First-principles data

Within r2SCAN, Zr at the coincidence heterointerface of Cu(111) on Si-terminated 3C-SiC(111) (solute replacing the most compressed Cu atom, one per 0.72 nm², 13:9 surface-cell coincidence, 13.9° rotation, strain on SiC -1.4% and -1.4%) (remark: not checked against measurements; an idealized interface, with no sites tried inside the SiC) is found to have an E_seg relative to a substitutional site in bulk Cu (negative if bound) of -0.06 eV. An N atom (bonded to 2 C and Zr) of intact adsorbed Zr(NEtMe)4 on pristine (0001) facet of α-phase Al2O3 (0.73 nm⁻² coverage) was studied in r²SCAN on r²SCAN+rVV10 geometries, where its atoms-in-molecules (AIM) charge on N in the ground state equals -1.25 e, its final-state Bader charge of N, including the core-hole charge equals -1.19 e and its Bader electrons gained by the adsorbate upon core-hole creation (overestimates the charge transfer) equals 0.19. Within RPBE//rev-vdW-DF2, the reaction Ru(PhEt)(chd)* → Ru(cyclo[CH2CHCHCHCHCH])(PhEt)* + H* on Ru(0001) precovered with 7.5 NH per nm² (1.59 nm² cell, PhEt: ethylbenzene, chd: 1,3-cyclohexadiene) (remark: it binds differently on the clean surface) is found to have a difference in gas-referenced transition-state energy between the covered and clean surfaces (covered − clean) of 0.86 eV. the gas-phase dissociative electron attachment e⁻ + SiMe3(CH2Ph) → SiMe3⁻ + CH2Ph was studied in B2GP-PLYP-D3(BJ)//ωB97X-D3(BJ) (remark: not checked against measurements; spin-contaminated), where its thermodynamic threshold energy at 0 K equals 2.78 eV. Within r²SCAN-D4//ωB97X-D3(BJ), the gas-phase DEA reaction WCl2Br2 + e⁻ → WClBr2⁻ + Cl (remark: not checked against measurements) is found to have a thermodynamic threshold energy at 0 K of 2.17 eV. Within r²SCAN+rVV10 + spin-orbit coupling, Al adatom defect on a suspended 1T-SnSe2 monolayer (remark: a shallow level, mostly set by the cell's size; depends on the cell's size; such values missed their lab check) is found to have a donor level (+1/0) above Ev of 0.73 eV, a donor level (+1/0) below Ec of 0.34 eV and a vacuum-referenced (+1/0) charge transition level of -5.56 eV. Within LAK + Boltzmann transport, L12 Al3Zr(111) with a flat, clean surface (116 Å² surface cell) (remark: the same calculation in r2SCAN missed its lab check on pure metals) is found to have a non-specularity 1 − p of electron scattering (0 if specular) of 0.489, a Δρ·d per surface, thick-film limit of 8.60 μΩ cm nm, a 1 - p, unrelaxed (0 for a specular surface) of 0.505 and a thickness-normalised excess resistivity Δρ·d for one surface of a thick film, 100% diffuse scattering of 17.58 μΩ cm nm. Within HSE06, molybdenum at an interstitial site in monoclinic HfO2 (total magnetic moment 1 μB for q = +3 and 2 μB for q = +2, metastable configuration at q = +3) (remark: such values missed their lab check) is found to have a free-to-bound emission linewidth at 0 K (electron capture in charge state +3) of 0.52 eV. Within transition-state theory on r²SCAN+rVV10, the reaction Zr-O + H2O → Zr-OH + H-O of one molecule with one Zr-O bond in ZrO2 in non-crystalline form (bond selected as typical, Zr–O distance 2.05 Å, first shell of 7 O for the attacked Zr and 3 Zr for the leaving O, Zr–O–Zr angles involving the bond 98°, 140°) (remark: not checked against measurements; a learned potential made the glass; other bonds change too; the search is unsure in glasses with a metal; the attacked bond doesn't fully break; no tunnelling or back reaction) is found to have a log10 of the reaction rate constant k in s⁻¹ at 400 °C, starting from the molecular precursor state beside the bond of 12.4, a log10 of the number of reactions per bond per second at 400 °C when equilibrated with the gas at 1 bar of -8.0, a log10 of the reaction rate constant k in s⁻¹ at 900 °C, starting from the molecular precursor state beside the bond of 12.8 and a log10 of the number of reactions per bond per second at 900 °C when equilibrated with the gas at 1 bar of -2.8. Cleavage through a sheet of Li on Co sites in the (0001) plane of Co (space group P63/mmc) (4.78 Li per nm² or 1 per 4 primitive cells of the plane, neutral cell, cut between atomic planes 1.98 Å apart) was studied in r²SCAN+rVV10 on rescaled PBEsol geometries (remark: the same calculation in PBEsol missed its lab check), where its relaxed ΔW_sep per Li atom (bulk-to-surface E_seg, negative if embrittling) equals -1.01 eV and its relative change in relaxed work of separation with respect to the pure crystal equals -15.0 %. An O atom (neighbours Ga at 1.87 Å (which has 4 O), Zn at 2.07 Å (5 O), Zn at 2.10 Å (4 O), In at 2.36 Å (5 O); 3.22 Å from the defect) at an O vacancy holding two H (charge 0; as two H on metals; the missing O was bonded to 3 In and 1 Ga; nearest metals Ga at 1.9 Å, In at 2.3 Å, In at 2.6 Å, In at 2.6 Å and Ga at 3.3 Å) in amorphous indium gallium zinc oxide with an atomic ratio of In:Ga:Zn = 2:1:2 was studied in HSE06 ΔSCF on r²SCAN geometries (remark: not checked against measurements; a learned potential made the glass), where its XPS chemical shift ΔEb of the O 1s level relative to its mean in the defect-free film equals -0.13 eV. A substitutional carbon impurity at the oxygen site in monoclinic HfZrO4 (space group Pc) (polar orthorhombic phase, Hf and Zr in alternate (001) planes, charge +3, spin 1/2, on the O site with 2 Hf and 2 Zr at a mean 2.19 Å, about C1 symmetry, nucleus: Zr with 6 O at 2.06 to 2.19 Å and 1 C at 2.32 Å, 2.32 Å from the atom with the most spin) was studied in HSE06, where its ⁹¹Zr quadrupole coupling constant CQ equals 18.6 MHz, its electric field gradient asymmetry parameter equals 0.16, its N↑ − N↓ in the atom's Voronoi cell equals 0.077 electrons, its l = 0 projected spin population in the atom's PAW sphere equals 0.007 electrons, its p-projected spin magnetization within the atom's PAW sphere equals 0.002 electrons and its Nd↑ − Nd↓ in the atom's PAW sphere equals 0.054 electrons. Within detailed balance with unit sticking on rev-vdW-DF2, cyclo-[CH(CH2CH3)CH2CH2CH2CH2] on Si-terminated CoSi2(111) (remark: this method missed its lab check on binding energies) is found to have a log10 of the desorption rate constant in s⁻¹ at 200 °C of 11.5, a log10 of the desorption rate constant in s⁻¹ at 300 °C of 12.4 and a log10 of the desorption rate constant in s⁻¹ at 400 °C of 12.9. polar orthorhombic (Pca21) HfO2 with Y on 6.25% of the cation sites and compensating vacancies on 1.56% of the O sites ((001) film at -1% biaxial strain, one quasi-random Hf30Y2O63 cell) was studied in LDA (remark: not checked against measurements), where its mean static dielectric constant at fixed strain equals 20.5, its out-of-plane static relative permittivity of the film, strain-clamped equals 21.5, its mean electronic dielectric constant equals 5.09, its low-frequency dielectric constant along [100], the long axis, at constant strain equals 18.2, its low-frequency dielectric constant along [010], clamped cell equals 21.9 and its εcc(0) at fixed strain, c being the polar axis equals 21.5. Within RPBE ΔSCF on r²SCAN+rVV10 geometries, a surface W atom (bonded to 10 W, and to Cl of the adsorbate; level with the adsorbate-free surface's top heavy atom; one of 9 alike) beside reacted MoCl5 (split into Cl2Mo (on W) and 3 × Cl (on W)) on adsorbate-free W (110) facet (0.88 nm⁻² coverage) (remark: its lab check passed, but had no case like this; other products may be lower) is found to have a BE(W 4f7/2) relative to the Fermi edge with single-line experimental calibration of 31.18 eV and a tungsten 4f7/2 core-electron binding energy shift (ΔCEBE) from the same level in the substrate of -0.21 eV. Se on Si's site next to interstitial F in diamond cubic Si (space group Fd-3m) (charge +1, atom: F with 1 Si at 1.62 Å, part of the defect) was studied in HSE06 ΔSCF on r²SCAN geometries (remark: such values missed their lab check, which had only other elements; one k-point can split like atoms by about 0.3 eV), where its F 1s core-level binding energy shift relative to interstitial F in charge state +1 equals -2.11 eV. Within ωB97X-D3(BJ), gaseous SiH3(CH2SiMe3)⁺ (doublet, cation of: (trimethylsilylmethyl)silane) is found to have a Hirshfeld atomic charge of central Si of 0.42 e, a lowest net charge from Hirshfeld population analysis on any single-atom H ligand of the central Si of -0.04 e, a maximum partial charge (Hirshfeld) of any monatomic H ligand on the central Si of -0.02 e, a Hirshfeld charge on the trimethylsilylmethyl ligand of 0.68 e, a Hirshfeld spin population on the central Si atom of 0.11 and a lowest Hirshfeld spin population among terminal H ligands on the Si center of 0.00. Within HSE06-D3(BJ)//r²SCAN+rVV10, the reaction O-H* + MoO2Cl2 → O-MoO2Cl* + HCl at a full inhibitor layer of butylphosphonic acid (bound by BuPO3H2 + OH* → PC4H10O3* + H2O; 3.4 per nm²), less one molecule per cell, on a-SiO2 with an OH site density of 4.1 sites/nm² (1.45 nm² supercell) (remark: not checked against measurements; one patch of a glass that a learned potential made; the slab has a lower form) is found to have an energy of the adsorbed products relative to the separated reactants of -0.47 eV. the gas-phase dissociation MeN=CH2 → H2CN + CH3 (parent molecule: N-methylmethanimine) was studied in CCSD(T)//ωB97X-D3(BJ) (remark: not checked against measurements), where its bond cleavage energy at 0 K equals 3.04 eV. O_i defect in amorphous In-Zn oxide, cation ratio In:Zn = 1:1 (at a site where it rests at charge 0 as a peroxide ion, with O bonded to Zn at 2.16 Å, In at 2.18 Å, In at 2.30 Å, and O bonded to Zn at 2.16 Å, In at 2.16 Å, In at 2.39 Å) was studied in HISS (remark: a learned potential made the glass; not checked against measurements, and a related check on crystals missed; one site in one model), where its transition level (0/-2) below Ec equals 1.09 eV and its transition level (0/-2) above Ev equals 1.86 eV. Within PBE0-D3(BJ), the gas-phase reaction Al(N(CH3)2)2Cp → Al(CH3NCH2)Cp + HN(CH3)2 (remark: the same calculation in ωB97M-V missed its lab check on main-group barriers; the saddle lies below the separated products) is found to have an Eyring activation enthalpy at 298 K (single step) of 197.3 kJ/mol and an activation entropy of an individual reaction step at 298 K and 1 bar of -8 J/(mol K). bilayer WSe2 (0° twist, sliding from AbA BcB to AbA CaC) (+4% in-plane biaxial strain, sites labeled bottom to top, uppercase for anions and lowercase for cations) was studied in LDA (remark: the same calculation in r2SCAN+rVV10 missed its lab check), where its shear domain wall width (Frenkel-Kontorova model) equals 3.25 nm. A free-standing wire, 0.95 nm across and running along [110], of cubic PtAl (space group P213) (longitudinal transport at 300 K, one 34-atom Al17Pt17 unit per period) was studied in r2SCAN (remark: not checked against measurements; partly reconstructed from the ideal cut; very sensitive to the Fermi level), where its ballistic electrical conductance for a chemical potential shift of -0.2 eV equals 2.31 G₀, its ballistic electrical conductance for a chemical potential shift of -0.1 eV equals 1.85 G₀, its ballistic electrical conductance for a chemical potential shift of +0.1 eV equals 2.23 G₀ and its ballistic electrical conductance for a chemical potential shift of +0.2 eV equals 1.71 G₀. A substitutional titanium impurity at the carbon site in 4H-SiC (4H phase, 1×10²⁰ cm⁻³ of off-center Ti_C(h) in the +2 charge state, akin to a vacancy-interstitial complex, without electron-phonon scattering, orientationally averaged) was studied in r²SCAN + T-matrix and Boltzmann transport (remark: this method missed its lab check on dopants that give free carriers; the defect's scattering is probably a little low), where its κ_lat at 300 K with the defect modeled as a pure force-constant perturbation equals 175 W/(m K).